* monoclinic hafnium oxide (P2<sub>1</sub>/c), C<sub>O</sub>–V<sub>O</sub> complex, O sites: CN = 4 to Hf, d<sub>avg</sub> = 2.20 Å, and CN = 3 to Hf, d<sub>avg</sub> = 2.08 Å, M = 1 μB (q = +3), 0 μB (q = +2), metastable at q = +3: DD-r2SCAN (remark: it has rearranged away from the named sites; one charge is never the lowest (negative U); such values missed their lab check) PL band width W(0 K) for electron capture by the +3 state 0.48 eV
* wurtzite aluminum nitride, Ga<sub>Al</sub>–N<sub>i</sub> complex, charge +1, spin 1, about Cs symmetry, nucleus: Al with 4 N at 1.85 to 1.90 Å, 1.9 Å from the atom with the most spin: PBEsol on HSE06 geometries ²⁷Al quadrupolar coupling constant 13.5 MHz, net unpaired spin inside the atomic Voronoi polyhedron 0.038 electrons
* amorphous InGaZnO_x (In/Ga/Zn molar ratio 3/1/1), In atom (bonded to 5 O; to 6 O without the defect; 3.86 Å from the defect) at an O vacancy holding one H (charge -1; as H on metal; the missing O was bonded to 4 In; nearest metals In at 2.1 Å, In at 2.1 Å, In at 2.5 Å, In at 2.6 Å and In at 2.8 Å): r2SCAN (remark: not checked against measurements; a learned potential made the glass; it may ionize in a larger cell; metals trap two of the electrons, and in HSE06 such forms are almost never as stable as charge +1; without the cell's charged background, about 0.2 eV higher per unit of positive charge; with the core hole its sign may differ) initial-state In 1s core-level shift (CLS) from the mean In binding energy in the defect-free film -0.13 eV, initial-state chemical shift of the In 1s XPS binding energy from the same atom's defect-free value -0.30 eV
* added hydrogen atom in amorphous Ru<sub>80</sub>P<sub>20</sub>, mean of the supercells, without zero-point correction: r2SCAN (remark: this method missed its lab check on diffusion barriers; a learned potential made the glass) lowest site solution energy per atom referenced to gaseous H<sub>2</sub> 0.01 eV
* amorphous oxide of Ga and Zn in the atomic ratio 1:2, O atom (neighbours Ga at 1.89 Å (which has 4 O), Zn at 2.00 Å (4 O), Zn at 2.04 Å (3 O), Zn at 2.11 Å (5 O); 2.8 Å from the defect) at an O vacancy (charge +2; the missing O was bonded to 1 Ga and 3 Zn; nearest metals Zn at 2.1 Å, Zn at 2.3 Å, Zn at 2.5 Å, Ga at 3.1 Å and Zn at 3.3 Å), 1 eV line broadening, absolute energy scale set by the measured peak of ZnO: LAK with a full core hole on r2SCAN geometries (remark: not checked against measurements; a learned potential made the glass; includes a lasting rearrangement of the glass) X-ray absorption cross-section σ at O K-edge peak 1 of 3 0.93 Mb, cross section at the 2nd of 3 maxima in the O K-edge NEXAFS 0.88 Mb, σ<sub>abs</sub> at the 3rd of 3 O K-edge peaks 0.52 Mb
* ZnEt2 adsorbed on fluorinated hexagonal La2O3(0001), with 15.0 F per nm², coverage 0.83 per nm², intact: RPBE-D3//r2SCAN+rVV10 (remark: not checked against measurements; one of several forms of this termination; the surface is metastable, as it has a lower form) E<sub>ad</sub> (negative values indicate attraction to the surface) -0.49 eV
* MgO (Fm-3m), Re on Mg's site, net spin 2 μB at charge +3 and 3 μB at charge +2: HSE06 (remark: such energies were too low in their lab check) vertical emission energy for radiative electron capture at charge state +3 4.25 eV, optical ionization energy (vertical) for hole detrapping from charge +3 2.29 eV
* a single Au adatom on Mo(211): PBEsol (remark: the same calculation in r2SCAN+rVV10 missed its lab check on metal adatoms) adatom binding energy relative to the free atom (negative = bound) -4.467 eV
* Ti/V(110), single adatom at a close-packed step: PBEsol (remark: the same calculation in r2SCAN+rVV10 missed its lab check on barriers) E<sub>a</sub> for hopping on the upper terrace 0.141 eV, step-edge diffusion barrier (hopping along the step's foot) 0.194 eV, downhill hopping barrier across the step, from the upper edge 1.151 eV, Ehrlich–Schwoebel barrier for hopping (step-descent saddle energy minus terrace saddle energy) 1.124 eV, downhill exchange barrier at the step, from the upper edge 0.374 eV, step-edge (Ehrlich–Schwoebel) barrier for interlayer exchange, descent saddle minus terrace saddle 0.348 eV
* acid hydrolysis of the Nb–O bond in the Nb2O5 cluster model NbO(OH)2-ONbO(OH)2 by aqueous H3O⁺, 3 additional explicit water molecules, 1 M etchant, hydrolysis: LC-ωPBE-D3(BJ)/SMD//B3LYP-D4 (remark: this method missed its lab check; the metal has fewer neighbors than in many solids, so may react far more easily than its film; the metal may hold too few waters; ωB97M-V's barriers on metals are below measured ones; forms with a further bridge, which can be much lower, were left out) ΔG‡(25 °C, largest rise from reactants or any earlier minimum) 27.2 kJ mol⁻¹, common logarithm of the transition-state theory (TST) rate per bond per second in 1 molar etchant at 25 °C 8.0
* interface-adjacent O vacancy for o-Hf<sub>0.5</sub>Zr<sub>0.5</sub>O<sub>2</sub>(100) on a-Al<sub>2</sub>O<sub>3</sub>, 1.9 Å from interface 2 in a-Al<sub>2</sub>O<sub>3</sub>, coordinated by 3 Al: TASK (remark: one site in one model; not converged with the cell's size; a lower structure may be missing; the same calculation in HSE06 missed its lab check) U_eff (q = +1) -1.31 eV
* SiH<sub>3</sub>N(CH<sub>3</sub>)<sub>2</sub> on the Si-terminated IrSi(011) surface (axes b < a < c) with a precoverage of 5.1 F per nm², in-plane cell area 1.57 nm²: rev-vdW-DF2 (remark: it may split as it lands) Bader charge on the adsorbate (net) 0.49 e, adsorption-induced work function change -1.20 eV, highest unscaled harmonic adsorbate frequency ω<sub>max</sub> 3065 cm-1
* α-cristobalite SiO2(101) with 4.9 single silanols per nm², band of the torsion of OH bonded to Hf (one mode per cell) at the reacting site after the step O-Hf(OMe)3* + H2O → O-Hf(OH)(OMe)2* + MeOH (earlier: Hf(OMe)4 monomer binds at O-H and loses OMe as MeOH), 1.6 nm² cell: rev-vdW-DF2 (remark: such values missed their lab check in r2SCAN+rVV10; the product may have lower forms; less sure, as it couples to atoms that were held) harmonic wavenumber 430 cm-1
* monoclinic ZrO2 (P21/c), N on O's site next to Y on Zr's site, charge +3, spin 1/2, on the O site with 3 Zr at a mean 2.09 Å, about C1 symmetry, nucleus: Zr with 6 O at 2.07 to 2.20 Å and 1 N at 2.42 Å, 2.42 Å from the atom with the most spin: r2SCAN on HSE06 geometries ⁹¹Zr quadrupole coupling constant C<sub>Q</sub> -47.8 MHz, net unpaired spin inside the atomic Voronoi polyhedron -0.004 electrons
* wurtzite gallium nitride, Li<sub>Ga</sub>–F<sub>i</sub> complex, net charge -1 e: r2SCAN (remark: such values missed their lab check, which had only other elements) initial-state Ga 2p core-level binding-energy shift relative to the perfect crystal, averaged over 2 atoms 3.0 Å from the defect center -0.63 eV, initial-state Ga 2p BE shift vs. pristine bulk (one atom, 3.1 Å from defect center) -0.04 eV, initial-state Ga 2p BE shift vs. pristine bulk (one atom, 3.2 Å from defect center) -0.08 eV, initial-state chemical shift of the gallium 2p binding energy, referenced to the perfect host, for the atom with the 3rd highest value among 3 distinct kinds located 3.3 Å from the centre of the defect -0.71 eV, initial-state Ga 2p core-level binding-energy shift relative to the perfect crystal, averaged over 2 atoms 3.3 Å from the defect center (2nd highest value among 3 site types at that distance) -0.64 eV, gallium 2p initial-state core-level shift (CLS) in binding energy with respect to the pristine crystal, for the one atom with the highest value among 3 inequivalent types 3.3 Å from the center of the defect -0.08 eV
* CoSi2 (Fm-3m), Mg on Si's site near Si on Co's site: r2SCAN + defect scattering theory (remark: not checked against measurements) residual resistivity increase per at.% of defects, dilute limit 9.47 μΩ cm per at.%
* AlH(CH3)2 adsorbed on Al/Sc-terminated Al3Sc(111) precovered with 8.6 Cl per nm², 1.16 nm² cell: RPBE//rev-vdW-DF2 (remark: the same calculation in rev-vdW-DF2 missed its lab check on clean surfaces; an adsorbed state may be short-lived; it binds differently on the clean surface) shift in adsorption energy vs. the clean surface (positive if weaker) 0.67 eV
* reaction Ir(CH2CHCHCH2)(Cp)* → Ir(CH2CHCCH2)(Cp)* + H* on Ir(211) precovered with 5.5 H per nm², in-plane cell area 1.82 nm²: harmonic transition-state theory on rev-vdW-DF2 (remark: this method missed its lab check on clean surfaces' barriers; may be too fast, as any rise to the separated fragments isn't counted) log₁₀ of the forward rate constant k<sub>f</sub> (s⁻¹) at 200 °C 5.5, log₁₀ of the forward rate constant k<sub>f</sub> (s⁻¹) at 300 °C 6.8, log₁₀ of the forward rate constant k<sub>f</sub> (s⁻¹) at 400 °C 7.8, log10 of the reactive sticking probability at 300 °C, assuming no blocking by the layer 0.0
* gas-phase ligand exchange between WHCl<sub>5</sub> and BH<sub>3</sub> to form WH<sub>2</sub>Cl<sub>4</sub> and BH<sub>2</sub>Cl: ωB97M-V//ωB97X-D3(BJ) (remark: not checked against measurements) enthalpy of reaction at 298 K -72.7 kJ mol⁻¹, Gibbs free energy of reaction at 100 °C and 1 bar -78.3 kJ mol⁻¹, Gibbs free energy of reaction at 200 °C and 1 bar -79.7 kJ mol⁻¹, Gibbs free energy of reaction at 300 °C and 1 bar -81.0 kJ mol⁻¹, Gibbs free energy of reaction at 400 °C and 1 bar -82.4 kJ mol⁻¹
* (000-1)-oriented 4H-SiC in which every outermost carbon atom carries one hydrogen atom, etch step (*Si)3CH + CF3(g) → (*Si)3C• + CHF3(g) (CF3• taking H), simulation cell of 0.98 nm²: HSE06-D3(BJ)//r2SCAN+rVV10 with a CCSD(T) cluster correction (remark: not checked against measurements; on the hexagonally stacked one of this polytype's two terraces) binding energy of the reactant to the surface (negative if bound) -0.16 eV, overall reaction energy (isolated reactants to isolated products) -0.32 eV, reaction energy from separated reactants to adsorbed products -0.58 eV, desorption energy of the gas-phase product 0.26 eV
* amorphous InGaZnO_x (In/Ga/Zn molar ratio 3/2/1), In atom (bonded to 6 O; 3.95 Å from the defect) at an O vacancy holding one H (charge -1; as H on metal; the missing O was bonded to 2 In, 1 Ga and 1 Zn; nearest metals Zn at 1.8 Å, Ga at 2.0 Å, In at 2.2 Å, In at 2.6 Å and In at 3.3 Å): r2SCAN (remark: such values missed their lab check, which had only other elements; a learned potential made the glass; it may ionize in a larger cell; metals trap two of the electrons, and in HSE06 such forms are almost never as stable as charge +1; includes a lasting rearrangement of the glass) ¹¹⁵In quadrupolar coupling constant C_Q 147 MHz, η<sub>Q</sub> 0.72
* gaseous NMe3, name: trimethylamine: binary-encounter-Bethe (BEB) theory on G0W0 levels//ωB97X-D3(BJ) (remark: not checked against measurements) electron kinetic energy at the ionisation cross-section peak (E<sub>peak</sub>) 74 eV
* rutile titanium dioxide, point defect Ta<sub>Ti</sub>, charge 0, spin 1/2, about C2v symmetry, nucleus: Ti with 6 O at 1.93 to 2.00 Å, 3.56 Å from the atom with the most spin, mean of 2 alike: DD-PBE0 on HSE06 geometries (remark: the defect's images may have set the spin's place) net unpaired spin inside the atomic Voronoi polyhedron 0.021 electrons
* vitreous Y<sub>2</sub>Si<sub>2</sub>O<sub>7</sub>, reaction Si-O + HF → Si-F + H-O of one molecule with one Si-O bond, representative scissile bond of 1.67 Å, attacked Si center 4-fold coordinated by O, departing O 2-fold by Si with a bond angle of 123°: r2SCAN on r2SCAN+rVV10 geometries (remark: barely checked against measurements; a learned potential made the glass; other bonds change too; probably about 0.2 eV too low, to judge by coupled cluster on molecules; the search is unsure in glasses with a metal; the highest of 2 saddles; the H passes by way of another atom; a higher saddle may lie on the way) E<sub>TS</sub> (vs. free gas + empty glass) 1.62 eV, activation energy E<sub>a</sub> from the lowest-energy pre-reaction state at the bond 2.47 eV